First-principles data

crystal  symmetry  case  experimental value  method  remark  result
Ag2HfBaSb4  P4mm  -  -  PET-OMAD-S (machine-learned potential)  -  incompressibility 60 GPa
AuSbS2  P4mm  +1.2% strain applied along the [110] axis  -  DFT (LDA)  -  density of states within about 0.2 eV of the Fermi energy 0.231 states/eV per atom; average Fermi velocity 10.48 10⁵ m/s
Tl2ZnLa2Li  P-6m2  -  -  DFT-PBE  -  density of states within about 0.2 eV of the Fermi energy 1.133 states/eV per atom
SiGe7  P-43m  (110) in-plane biaxial strain of -2%  -  DFT-PBEsol  -  calculated bandgap 0.00 eV
HgCdSe2  P3m1  +2.4% strain applied along the [1-100] axis  -  DFT-PBE  -  a-axis length 4.480 Å; unit-cell parameter c 7.164 Å; crystallographic density Dx 6.395 g/cc; ⟨dNN⟩ 2.702 Å; shortest bond length from Hg to its first coordination sphere 2.713 Å; maximum first-shell Hg–neighbour separation r_max 2.723 Å
AlLa2ScO6  R3  -  -  DFT-PBE  -  calculated minimum vertical band gap 4.125 eV
Ti3HfS8  P-4m2  -  -  DFT-PBE  -  average volume per atom 18.9 Å³/atom
PbGe2SeTe2  P3m1  -  -  MACE-MPA-0 (machine-learned potential)  -  lowest zone-center optical phonon frequency (negative if imaginary) 39.98 1/cm
cubic elpasolite cesium lanthanum lithium bromide  -  -  a = 11.279 Å (elpasolite (cubic K2NaAlF6 type), powder X-ray diffraction); Cs2LiLaBr6 (elpasolite, Fm-3m): density 4.2 g/cm³ (single crystal, Ce-doped)  DFT-r2SCAN  -  crystallographic density Dx 4.080 g/cc; ⟨dNN⟩ 3.012 Å; a-axis length 11.32 Å; avg. NN distance at the Br site (2 neighbors) 2.830 Å
MnAl (manganese aluminum)  Pm-3m  -  -  PW91  not the ground state; doubtful  density of states within about 0.4 eV of the Fermi energy 1.745 states/eV per atom
Ta2Nb3C5  P-6m2  -  -  PET-MAD-S 1.6 (machine-learned potential)  -  modulus of rigidity (Hill average) 79.45 GPa; E_Hill 213.5 GPa; elastic stiffness c11 405.5 GPa; elastic stiffness c12 123.1 GPa; elastic stiffness c13 102.5 GPa; elastic stiffness c33 601.8 GPa
trigonal trimagnesium diantimonide  -  (11-20) in-plane biaxial strain of +0.5%  -  DFT-r2SCAN  -  relative change in the (11-20) interplanar spacing -0.367 %